{"formula": "Al2Lu6O", "sg": "No. 225", "xc": "GGA-PBEsol", "average DOS within approximately ±0.2 eV of the Fermi level [states/eV per atom]": 0.778}
{"formula": "V5Pd", "sg": "P4/mmm", "xc": "optB88-vdW", "average DOS within approximately ±0.2 eV of the Fermi level [states/eV per atom]": 1.158}
{"formula": "NiVSi3", "sg": "No. 65", "xc": "GGA-PBEsol", "average DOS within approximately ±0.2 eV of the Fermi level [states/eV per atom]": 0.552, "degree of spin polarisation around EF [%]": 46.39, "highest spin moment of any atom [μ_B]": 1.016}
{"formula": "ThCr2Si2-type Ru2BaAs2", "sg": "No. 139", "case": "in the BaMn2As2 lattice", "xc": "LDA (VWN)", "average DOS within approximately ±0.2 eV of the Fermi level [states/eV per atom]": 0.480}